PBEsol ΔSCF on HSE06 geometries gives an added As atom (bonded to 3 O at 1.75 to 1.83 Å; 4.7 Å into the amorphous SiO2 from the interface at the Si face (0001) of 4H-SiC) at a Si dangling bond (backed by three O) with As in place of the Si (charge 0; 4.7 Å into the amorphous SiO2 from the interface at the Si face (0001) of 4H-SiC) in a stack of SiO2 on the polar faces of 4H-SiC (remark: atoms' shifts narrowly missed their lab check; one small model of the interface) a difference of the As 3d binding energy from that of gaseous AsH3 (the solid's counted from the valence band maximum of 4H-SiC, and the gas's from the vacuum level) of -5.54 eV.